First-principles data

monoclinic Be8PO7 [#8], dopants close together by HLE17 → calculated largest energy gap near the Fermi level 3.422 eV, calculated HOMO-LUMO energy gap ΔEHL 3.422 eV
trigonal ordered MoS0.5SeTe0.5 [#156] by r2SCAN+SOC → calculated largest energy gap near the Fermi level 0.538 eV, calculated HOMO-LUMO energy gap ΔEHL 0.538 eV
orthorhombic Mg3CrN4 [#31], Si_N (site 1 of 3), with 12.5% silicon by HSE06 → calculated largest energy gap near the Fermi level 0.558 eV, calculated HOMO-LUMO energy gap ΔEHL 0.000 eV
LaBiO2Te [I4mm] by B3PW91 → calculated largest energy gap near the Fermi level 1.754 eV, calculated HOMO-LUMO energy gap ΔEHL 1.754 eV
CaMg5Se6 [C2/m], neutral Se vacancy (site 1 of 2), 36-atom cell by PBEsol → calculated largest energy gap near the Fermi level 0.995 eV, calculated HOMO-LUMO energy gap ΔEHL 0.995 eV
cubic barium tin oxide, Mo_Sn, on 1 of 7 sublattice sites by HSE06 → calculated largest energy gap near the Fermi level 2.230 eV, calculated HOMO-LUMO energy gap ΔEHL 0.984 eV, net μ_spin per cell 2 Bohr magnetons; vs experimental value: undoped BaSnO3 (perovskite, Pm-3m): band gap 3.2 eV
orthorhombic Nb2Ir2GaBi [#43], Co_Ir, on 1 of 8 sublattice sites by DD-r2SCANH → calculated largest energy gap near the Fermi level 0.887 eV, calculated HOMO-LUMO energy gap ΔEHL 0.887 eV
triclinic In2Ga6AsSe7 [#1], middle pair by r2SCAN+D3(BJ) → calculated largest energy gap near the Fermi level 0.468 eV, calculated HOMO-LUMO energy gap ΔEHL 0.110 eV
gamma-nickel(II) orthosilicate, C_Ni, on 1 of 16 sublattice sites by RS-DDH → calculated largest energy gap near the Fermi level 3.326 eV, calculated HOMO-LUMO energy gap ΔEHL 3.326 eV, net μ_spin per cell 30 Bohr magnetons, maximum spin magnetic moment on a single atom 1.726 Bohr magnetons
cubic Rb3TeF [#221] by DD-PBE0 → calculated largest energy gap near the Fermi level 3.957 eV, calculated HOMO-LUMO energy gap ΔEHL 3.957 eV
Li4CuCl5 [R3m], Br substituting for Cl (site 5 of 5), 6.67% Br by r2SCAN → calculated largest energy gap near the Fermi level 2.233 eV, calculated HOMO-LUMO energy gap ΔEHL 2.233 eV
K2Al2O3F2 [C2/m] by HSE06 → calculated largest energy gap near the Fermi level 5.733 eV, calculated HOMO-LUMO energy gap ΔEHL 5.733 eV
rhombohedral MgVI4 [#166] by DD-r2SCANH → calculated largest energy gap near the Fermi level 4.433 eV, calculated HOMO-LUMO energy gap ΔEHL 4.433 eV, maximum spin magnetic moment on a single atom 2.711 Bohr magnetons
BeHg2Te3 [Cm], Ag substituting for Hg, 1 in 12 by HSE06 → calculated largest energy gap near the Fermi level 1.138 eV, calculated HOMO-LUMO energy gap ΔEHL 0.000 eV
rhombohedral BiRhF6 [#148], Sb_Bi, on 1 of 4 sublattice sites by HSE06 → calculated largest energy gap near the Fermi level 3.428 eV, calculated HOMO-LUMO energy gap ΔEHL 3.428 eV
2H delafossite silver aluminum oxide, Co_Al, on 1 of 8 sublattice sites by DD-RSH-CAM+SOC → calculated largest energy gap near the Fermi level 3.646 eV, calculated HOMO-LUMO energy gap ΔEHL 3.646 eV; vs experimental value: undoped AgAlO2 (β, cristobalite type): band gap 2.95 eV